interstitial H near the interface of SiO2 on the polar faces of 4H-SiC, 2.0 Å into the amorphous SiO2 from interface 2, the C face, (000-1), of 4H-SiC against SiO2, bonded to 1 O at charge +1, bonded to 1 C at charge -1
functional: HSE06
remark: one site in one model; a metastable level; the H stays a proton, with its electrons on the stack's own atoms; this method missed its lab check; includes rebonding
vertical transition level for charge 0 to +1 above the VBM of 4H-SiC: 0.01 eV
reorganisation energy released in charge state +1 after vertical charge transition from 0: 1.45 eV
ΔQ = (Σ mi ΔR_i²)^½ between charge states +1 and 0: 5.6 amu^½ Å